First-principles data

Task: estimate the r2SCAN+rVV10 result for the reaction Si(nBu)(OH)3 → C4H11O3Si* + H* (by O-H scission; Si(nBu)(OH)3 = butyltrihydroxysilane) on amorphous Al2O3 with 7.2 OH per nm² (1.11 nm² cell) (remark: crowded by its periodic images; one patch of a glass that a learned potential made; the slab has a lower form).
Answer: Bader atomic charge of the Al atom taking part in the reaction, at the transition state 2.60 e and Bader atomic charge of the H atom taking part in the reaction, at the transition state 0.64 e